Task: estimate the r²SCAN result for interstitial F in amorphous Ga-Zn oxide (Ga:Zn = 2:1) (at a site where it rests at charge -1 as a fluoride ion, with F bonded to Ga at 1.92 Å, Zn at 2.09 Å, Fermi level at the conduction band minimum, against ½F2) (remark: a learned potential made the glass; not checked against measurements; one site in one model).
Answer: charged-state formation energy (q = -1) -3.68 eV

Q: What does r²SCAN give for an O vacancy near the interface of Al2O3 on Ga-terminated GaAs(001) (1.3 Å into the amorphous Al2O3 from interface 2, the lower cation-terminated (001) face of GaAs against Al2O3, at a site bonded to 2 Al + 1 Ga, Fermi level at the VBM of GaAs, against O2 molecules) (remark: one site in one model; not checked against measurements)?
A: The ΔHf (q = +1) is 4.07 eV and the ΔHf (q = 0) is 4.59 eV.